Simulation summary

ZrC (Fm3̄m, cubic), point defect Mn_Zr by r2SCAN meta-GGA -> QTAIM atomic charge q(Mn) 1.26 e, μ(Mn) 3.04 μ_B, V_rel -6.4 Å3, minimum Mn-C distance 2.30 Å
HfZrO4 (Pc), F on O's site next to Y on Hf's site, polar orthorhombic phase, Hf and Zr in alternate (001) planes, charge +1, spin 1/2, on the O site with 2 Hf and 1 Zr at a mean 2.11 Å, about C1 symmetry, nucleus: Zr with 7 O at 2.05 to 2.24 Å, 2.17 Å from the atom with the most spin by DD-PBE0 on HSE06 geometries (remark: a lower, rearranged state exists; the isotropic part is numerically unsure by about 3 MHz; the isotropic part lacks core polarization) -> isotropic component of the ⁹¹Zr hyperfine tensor 11.3 MHz
Si(OH)₂F-GeH₃ cluster model of SiGe at the second transition state of Si–Ge cleavage by F⁻(aq), 3 further explicit waters, etchant at 1 mol/L, associative path; at this point: Si-Ge breaks by ωB97M-V/SMD//B3LYP-D4 -> Si–Ge(leaving group) Wiberg bond index 0.25, partial charge on the central Si from IAO population analysis 1.96 e, leaving-germanium IAO charge -0.34 e
Si4O5N2 on Si(001), added F atom (bonded to 1 N at 1.43 Å; 5.4 Å into the amorphous Si4O5N2 from the interface) at an N dangling bond (backed by two Si) with added F (charge 0; 5.0 Å into the amorphous Si4O5N2 from the interface) in a stack by HSE06 hybrid DFT (remark: one small model of the interface) -> IAO-derived net atomic charge q(F) in the ground state -0.23 e
an extra Rh atom in amorphous Y2Si2O7, charge 0, mean over cells by r2SCAN meta-GGA (remark: a learned potential made the glass) -> q_Bader(Rh) at the migration saddle 0.03 e, saddle-point net spin moment for migration 1 μ_B, nearest-neighbour distance of Rh at the migration saddle point 2.12 Å, E_strain(TS) of the amorphous host, migration 1.18 eV
GaAs (F-43m) with F on 3.12% of the As sites (6.9×10²⁰ cm⁻³), periodic array of neutral dopants, at the undoped r2SCAN lattice, site symmetry mm2 by r2SCAN meta-GGA -> mean Δa/a_0 (free cell) -0.277 %, relative change in lattice parameter per unit dopant concentration -4.03 Å3
surface reaction NiCl₂(a) → NiCl(a) + Cl(a) on the Si termination of NiSi₂(111) in the presence of 15.6 preadsorbed Si atoms per nm², 1.15 nm² cell by optB88-vdW//rev-vdW-DF2 (remark: the same calculation in rev-vdW-DF2 missed its lab check on clean surfaces' barriers; an adsorbed state may be short-lived; it may split as it lands) -> energy barrier for the surface reaction from the adsorbed initial state 0.02 eV
cubic diamond (C), nearest-neighbor Mg_C–Hᵢ pair, charge 0, spin 1/2, about Cs symmetry, nucleus: C with 4 C at 1.52 to 1.55 Å, 2.27 Å from the atom with the most spin, mean of 4 alike by r²SCAN on HSE06 geometries (remark: in a test radical the isotropic part was over 25% off the all-electron value) -> carbon-13 contact hyperfine coupling 23.2 MHz, b(¹³C) (where A∥ = a + 2b) 4.14 MHz
a-InGaZnO (In:Ga:Zn = 2:3:1), Ga atom (bonded to 4 O; to 5 O without the defect; 2.30 Å from the defect) at an O vacancy (charge 0; the missing O was bonded to 1 In, 2 Ga and 1 Zn; nearest metals In at 1.6 Å, Ga at 1.7 Å, Ga at 2.3 Å, Zn at 2.8 Å and Ga at 3.4 Å) by HSE06 on r²SCAN geometries (remark: such values missed their lab check; a learned potential made the glass) -> ⁷¹Ga NMR quadrupolar coupling parameter C_Q -17.6 MHz
bixbyite In₂O₃, nearest-neighbor Al_In–Zn_In pair, charge -1, on the In site with 6 O at 2.18 Å and the In site with 6 O at 2.13 to 2.23 Å, atom: Zn with 6 O at 2.06 to 2.35 Å, part of the defect by PBEsol ΔSCF on r²SCAN geometries (remark: such values missed their lab check, which had only other elements) -> Zn 2p core-level binding energy shift relative to substitutional Zn on the In site in charge state -1 0.13 eV
Cu (Fm3̄m, cubic), ordered substitutional alloy with Ag occupying 1/16 of the Cu sites, neutral Cu15Ag cell of symmetry Im-3m, in tension along [110], other stresses relaxed by DFT (PBEsol) -> true stress at 1% elongation 1.39 GPa, true stress at 2.5% elongation 2.99 GPa, true stress at 5% elongation 4.63 GPa, true stress at 6.2% elongation 4.95 GPa, true stress at 7.5% elongation 5.05 GPa, true stress at 8.8% elongation 4.87 GPa
surface reaction HCO* → CO* + H* over θ-CuAl₂(101) (Al/Cu termination) by rev-vdW-DF2 (remark: this method missed its lab check; the surface itself rearranges) -> energy barrier for the surface reaction from the adsorbed initial state 1.09 eV
Si0.5Ge0.5(100)-(2×1), with one H on each dimer atom, etch step (*Ge)(*Si)GeF2 + HF(g) + H2O(g) → (*Si)GeF3 + *GeH + H2O(g) (HF breaking the Ge-Ge back bond, with H2O as the proton's relay; once the site has reacted with 1 HF), at the Ge that starts bonded to F at 1.75, F at 1.77, Si at 2.39 and Ge at 2.42 Å, whose 2.42 Å bond breaks, 1.22 nm² cell by transition-state theory on rev-vdW-DF2//r²SCAN+rVV10 (remark: r2SCAN+rVV10 missed its lab check on barriers; one random arrangement of the alloy) -> common logarithm of the rate coefficient in s⁻¹ for crossing the barrier from the adsorbed state at 25 °C -15.3, common logarithm of the rate coefficient in s⁻¹ for crossing the barrier from the adsorbed state at 250 °C -3.7, common logarithm of the rate coefficient in s⁻¹ for crossing the barrier from the adsorbed state at 600 °C 2.5
ordered In₀.₅Al₀.₅P (P4̄m2, tetragonal), point defect Ca_Al by DD-RSH-CAM (remark: this method missed its lab check) -> (0/−) CTL above the VBM 0.25 eV, (0/−) CTL below the CBM 2.13 eV
gaseous Me2C=CH2, name: isobutene by binary-encounter-Bethe (BEB) theory on G0W0 levels//ωB97X-D3(BJ) (remark: not checked against measurements) -> k_iz (Maxwellian, T_e = 2 eV) 2.4e-16 m³/s, k_iz (Maxwellian, T_e = 3 eV) 2e-15 m³/s, k_iz (Maxwellian, T_e = 5 eV) 1.4e-14 m³/s, k_iz (Maxwellian, T_e = 10 eV) 7.5e-14 m³/s
low-density amorphous InGaZnO₄ (mass density 5.53 g/cm³) containing an H_i defect by HSE06 hybrid DFT (remark: a learned potential made the glass; the activation energy is too high, to judge by measurements) -> spread (σ) between samples of the long-range migration energy barrier from the most stable site, charge +1 0.10 eV
AlN, vanadium dopant on an Al site, in its lowest form at each charge by HSE06 hybrid DFT (remark: not checked against measurements) -> lowest eigenvalue of the elastic dipole tensor in charge state +2, with the Fermi level at the VBM (positive for lattice expansion) -4.5 eV, middle principal elastic dipole moment at charge +2, Fermi level at VBM (sign convention: positive expands the crystal) -4.5 eV, maximum principal elastic dipole, charge +2, E_F − E_VBM = 0 (positive for expansion) 11.3 eV
monoclinic HfO₂, nearest-neighbor Sn_Hf–Nᵢ pair, in its lowest form at each charge by DD-r²SCAN (remark: not checked against measurements) -> lowest eigenvalue of the elastic dipole tensor in charge state -1, with the Fermi level at the VBM (positive for lattice expansion) -0.2 eV, middle principal elastic dipole moment at charge -1, Fermi level at VBM (sign convention: positive expands the crystal) 6.9 eV, maximum principal elastic dipole, charge -1, E_F − E_VBM = 0 (positive for expansion) 10.6 eV
Ruddlesden-Popper Sr4Zr3O10, (001) film at +2% biaxial strain, space group P21/c, the ideal Ruddlesden-Popper cell's axes a ≤ b by r²SCAN+rVV10 (remark: this method missed its lab check; the Ruddlesden-Popper cell can't hold tilts that may lower it; r2SCAN+rVV10 missed a lab check of how strain shifts anatase's soft mode) -> soft phonon frequency for polarization along a 97 cm^-1, soft phonon frequency for polarization along b 97 cm^-1, c-axis soft-mode frequency 147 cm^-1, a-axis soft-mode contribution normalized to the a-axis ionic dielectric constant 0.27, Δε_soft/ε_ion along b 0.27, Δε_soft/ε_ion along c 0.19
gaseous c-C6H12, name: cyclohexane by G0W0@ωB97X-D3(BJ)//ωB97X-D3(BJ) -> binding energy of the occupied level numbered 7 from the HOMO, degenerate sets counted once 16.3 eV, binding energy of the occupied level numbered 8 from the HOMO, degenerate sets counted once 18.5 eV, binding energy of the occupied level numbered 9 from the HOMO, degenerate sets counted once 20.0 eV
fluorine-passivated Si(100)-2×1 surface with one fluorine atom on each dimer atom, etch step (*Si)2(*SiF)SiF → the surface without it + SiF2(g) (SiF2 leaving, with its neighbour's F; biaxially strained by +2%), 1.23 nm² cell by r²SCAN+rVV10 -> zero-point correction to the activation barrier -0.11 eV
added iridium atom in amorphous SiO₂ of low density, charge 0, mean over cells by r2SCAN meta-GGA (remark: not checked against measurements; the glass is a bond-switching model) -> diffusion barrier for 10 Å of travel starting at the global-minimum site 2.40 eV
CH₃CH(CH₂)CH₃/RuAl(110) with mixed Al/Ru termination by rev-vdW-DF2 -> net atoms-in-molecules (AIM) charge of the adsorbate -0.37 e, work function shift on adsorption at 1 adsorbate per 1.01 nm² -0.78 eV, highest-frequency harmonic mode of the adsorbate 3014 cm^-1
amorphous In-Ga-O with In:Ga = 3:1, 54 In atoms, defect-free, quenched sample 6 by HSE06 on r²SCAN geometries (remark: such values missed their lab check, which had only other elements; a learned potential made the glass) -> ¹¹⁵In C_Q magnitude averaged over all sites 213 MHz, ⟨abs(C_Q)⟩ of ¹¹⁵In over the 25 sites with 5 In–O bonds each 248 MHz, ⟨abs(C_Q)⟩ of ¹¹⁵In over the 27 sites with 6 In–O bonds each 176 MHz
non-crystalline As₂Se₃, reaction As-Se + HF → As-F + H-Se of one molecule with one As-Se bond, at one 2.41 Å bond picked for a low transition state, with the attacked As bonded to 3 Se, and the leaving Se to 2 As at an angle of 89° to the bond, at the transition state by r²SCAN+rVV10 (remark: a learned potential made the glass) -> partial charge of the attacked arsenic from Bader analysis 0.78 e, partial charge (Bader) on the leaving Se -0.45 e, q_Bader(F of the molecule) -0.71 e, Bader charge q(H) of the transferred atom 0.42 e
4H-SiC, complex of a vanadium dopant on a Si site and a C vacancy, 4H polytype, charge +1, spin 1, on the hexagonal site of C and the hexagonal site of Si, about C3v symmetry, nucleus: Si with 3 C at 1.86 Å, 2.95 Å from the atom with the most spin, mean of 3 alike by PBEsol on HSE06 geometries -> Voronoi spin population of the atom 0.070 electrons
fluorinated (111) surface of bixbyite Y₂O₃ with 3.1 bridging F atoms per nm², following adsorption of 3.1 HF per nm², 1.94 nm² cell by r²SCAN+rVV10 (remark: a rebuilt layer, which a real surface needn't reach) -> Q_Bader (mean) of added H bound to 1 O 0.55 e, mean H-O bond length for added H bonded to 1 O 0.960 Å
a-InGaZnO (In:Ga:Zn = 10:1:1), O atom (bonded to 4 In; 3.33 Å from the defect) at an O vacancy holding two H (charge +2; as one H on metal and a hydroxyl; the missing O was bonded to 3 In and 1 Ga; nearest metals Ga at 1.8 Å, In at 2.2 Å, In at 2.5 Å, In at 2.8 Å and In at 3.6 Å) by HSE06 on r²SCAN geometries (remark: such values missed their lab check; a learned potential made the glass; includes a lasting rearrangement of the glass; the sign means little, as η is near 1) -> C_Q(¹⁷O) 1.59 MHz
Cd-site-doped CdTe (F-43m) with 4.5×10²⁰ Cu atoms per cm³ (3.12% of that sublattice), periodic array of neutral dopants, at the undoped r2SCAN+rVV10 lattice by r2SCAN meta-GGA (remark: the same calculation in HSE06 missed its lab check) -> SOC-induced change in optical effective mass (undoped host, rigid bands, same hole concentration) 8 %
aqueous SiF₃-OSiH₃ + HF₂⁻ reaction (Si–O cleavage, SiO₂ cluster model), 6 further explicit waters, etchant at 1 mol/L, associative path by r²SCAN-D4/SMD//B3LYP-D4 (remark: this method missed its lab check) -> effective activation Gibbs energy at 25 °C (maximum rise above the lowest preceding minimum, reactants included) 31.5 kJ/mol, per-bond log10 TST rate (rate in s⁻¹) for 1 M etchant at T = 25 °C 7.3
bare tetragonal SrTiO3(001), TiO2-ended, recoil ejection of O from the surface, kick along the outward normal to the O atom, which has 2 O-Sr and 2 O-Ti bonds to the surface and is outermost, 1.21 nm² cell at 0 K by PBEsol on r²SCAN geometries (remark: not checked against measurements) -> unrelaxed removal energy of neutral O (all atoms fixed) 9.06 eV
MgO, nearest-neighbor Li_Mg–Li_Mg pair, charge 0, spin 1, about D2h symmetry, nucleus: Mg with 6 O at 2.04 to 2.12 Å, 2.1 Å from the atom with the most spin, mean of 4 alike by r²SCAN on HSE06 geometries (remark: HSE06, which gave the structure, may spread the hole too far; the isotropic part lacks core polarization) -> isotropic hyperfine constant a(²⁵Mg) 1.62 MHz, anisotropic ²⁵Mg hyperfine coupling constant b (A∥ = a + 2b) -0.23 MHz